compound & symmetry & experiment & theory & result \\
\hline
lithium nitrate & No. 167 & refractive index 1.435 (trigonal, at 589 nm, least principal value) & r2SCAN & lowest q = 0 optical phonon frequency ν$_{opt}$ (minus sign if imaginary) 137.7 cm⁻¹; one-third of the trace of the high-frequency dielectric tensor 2.560; directionally averaged long-wavelength refractive index 1.600; double refraction (n$_e$ − n$_o$) -0.265 \\
NiV2 & Fm-3m & - & AM05 & lowest q = 0 optical phonon frequency ν$_{opt}$ (minus sign if imaginary) 221.2 cm⁻¹ \\
BaCd$_2$CSe & P3m1, no. 156 & - & PET-MAD-S 1.6+D3(BJ) (machine-learned potential) & lowest q = 0 optical phonon frequency ν$_{opt}$ (minus sign if imaginary) 72.48 cm⁻¹ \\
La$_2$ScAlO$_6$ & P4/mmm, no. 123 & - & PET-OMat-S (machine-learned potential) & lowest q = 0 optical phonon frequency ν$_{opt}$ (minus sign if imaginary) -109.2 cm⁻¹ \\